Formula & Symmetry & Method & Result \\
\hline
Ba1 I4 & P-1 & r2SCAN+rVV10 & mean Bader charge (Ba) 1.52 e; mean Bader charge (I) -0.38 e \\
Au3 Ga1 Si1 & Cmcm & DFT (r2SCAN) & energy of formation 0.02 eV per atom \\
Al1 Nb1 O12 P2 S1 & Cc & DFT (r2SCAN) & hole mass (along c) 2.4 m_e; hole mass (along b) 3.1 m_e \\
C6H16Cu2F4N2O6P2 & P2_1/c & r2SCAN+rVV10 & bulk over shear modulus 3.21; longitudinal sound speed 4.37 km/s; transverse sound speed 2.05 km/s; mean sound speed 2.31 km/s; Debye temperature 329 K; minimum lattice thermal conductivity 1.1 W/(m K) \\
La1 O3 Pt1 & Pbcm & r2SCAN shifted to the HSE06 gap & refractive index at 589 nm (along a) 2.11; refractive index at 589 nm (along b) 1.84; refractive index at 589 nm (along c) 0.57 \\
Co3 Cs2 F8 & C2/m & r2SCAN+U & mean Bader charge (Cs) 0.93 e; mean Bader charge (Co) 1.53 e; mean Bader charge (F) -0.81 e \\
Ba1 Cu1 O4 & P-1 & DFT (r2SCAN) & net moment 0.00 μB per atom \\
Eu2 Ir1 Li1 O6 & P2_1/c & DFT (r2SCAN) & field gradient Vzz (Li) -0.06 ×10²¹ V/m²; field gradient's asymmetry (Li) 0.37; quadrupole coupling size (Li) 0.057 MHz; highest NQR line (Li) 0.029 MHz \\
Ag6 Si2 Sr1 & P4/mmm & DFT (r2SCAN) & volume 19.0 Å³ per atom \\
Cr2 Mn1 Ni3 O24 P6 & R3 & r2SCAN+U & energy above hull 119 meV/atom; density 3.65 g/cm³ \\
NaLi2VSe4 & I-42m & hybrid DFT (HSE06) & calculated least direct gap 2.18 eV; calculated band gap with spin-orbit coupling 1.89 eV \\
As1 Cr2 Mn1 O8 & Cmmm & r2SCAN+U & states at the Fermi level 0.18 per eV per atom \\